Calculated properties

At the r2SCAN-D4//ωB97X-D3(BJ) level, the protolytic elimination of HCl from RhCl3 + HCOOH to form Rh(HCOO)Cl2 in the gas phase (remark: the same calculation in ωB97M-V missed its lab check on transition metals' reaction enthalpies; a ground state's spin is unsure) shows a ΔH_rxn at 298 K of -45.9 kJ/mol.